Si(110) slab with H atoms on the remaining surface sites, those unreacted Si-H bonds that were held in place (8 per cell) around the step SiH2Cl2(g) → SiHCl2* + H* (at two bonded surface atoms (bare Si and bare Si)), 1.3 nm² cell; finite-field PBEsol (remark: not checked against measurements; the product may have lower forms; each bond is taken as a local mode); post-reaction IR intensity summed over their stretching modes, with the field perpendicular to the surface 42 km/mol